Simulation summary

HgZnSe2 (P63mc) | PET-OMAD-S (machine-learned potential) | mean atomic volume: 25.4 Å3/atom